{"compound": "polar Pca2₁ phase of HfO2 with 6.25 cat.% Ca and compensating vacancies on 3.12% of O sites", "system": "clamped to the polar phase's (111) plane at 0% biaxial strain, in its own lowest orientation, one quasi-random Hf30Ca2O62 cell", "method": "r²SCAN+rVV10", "mean q_B(Ca) [e]": 1.58, "mean q_B(Hf) [e]": 2.72, "mean q_B(O) [e]": -1.37}
{"compound": "monoclinic ZrO2 (P21/c) alloyed with Ca and W at 3.12% and 3.12% of the metal sites, respectively", "system": "stress-free, one quasi-random Zr30CaWO64 cell", "method": "r²SCAN+rVV10", "mean q_B(Ca) [e]": 1.57, "mean q_B(Zr) [e]": 2.68, "mean q_B(W) [e]": 3.13, "mean q_B(O) [e]": -1.33}